Calculated properties

* Al2CaSb2O7 in #155, evaluated at temperature T = 300 K: r2SCAN intragranular κ_lat along the a axis (grain size 100 nm) 3.6 W/(m K), intragranular κ_lat along the b axis (grain size 100 nm) 3.6 W/(m K), c-axis lattice thermal conductivity of a single 100 nm grain 2.9 W/(m K)
* SnBeAsP in #9, evaluated at temperature T = 600 K: r2SCAN intragranular κ_lat along the a axis (grain size 100 nm) 5.1 W/(m K), intragranular κ_lat along the b axis (grain size 100 nm) 4.8 W/(m K), c-axis lattice thermal conductivity of a single 100 nm grain 5.0 W/(m K)